DFT results

## a-InGaZnO4 (low density, 5.24 g/cc), Zn atom (neighbours O at 1.93, 1.94 and 1.98 Å; H at 1.71 Å; nearest metal Zn at 2.87 Å; 1.71 Å from the defect) at an O vacancy holding one H (charge 0; as H on metal; the missing O was bonded to 2 Ga and 1 Zn; nearest metals Zn at 1.6 Å, Ga at 1.9 Å, Ga at 2.7 Å, Zn at 2.8 Å and Zn at 3.6 Å)
r2SCAN results
remark: a learned potential made the glass; this form is never the stable one in HSE06
integrated s spin density within the atom's PAW sphere: 0.006 electrons
α minus β p-electron population in the atom's PAW sphere: 0.009 electrons
net spin of d character in the atom's projector augmented-wave sphere: 0.004 electrons